Calculated properties

Formula & Symmetry & Theory & Result \\
\hline
WNi$_{7}$ & Fm-3m, no. 225 & SevenNet-l3i5 (machine-learned potential) & lowest optical-branch frequency at the BZ center (negative for an imaginary mode) 87.92 cm⁻¹ \\
BaSrBi$_{4}$O$_{8}$ & Cm, no. 8 & r2SCAN meta-GGA & m$_{e}$* 0.45 m0 \\
COTe & R3m, no. 160 & vdW-DF-cx & computed band gap 2.7 eV \\
Hg$_{2}$MgTe$_{3}$ & P-3m1, no. 164 & HSE06 hybrid DFT & computed band gap 0.0 eV \\